First-principles data

DFT (PBEsol) predicts that Sr2GaVO6 (space group Fm-3m) has an electron effective mass m* of 1.53 m_e. DFT (PBE) gives cubic BaTiO₃ (space group Pm3̄m) an electron effective mass m* of 0.61 m_e. Experimentally, BaTiO3 (P4mm) has an electron mass of 6.5 m_e (n-type).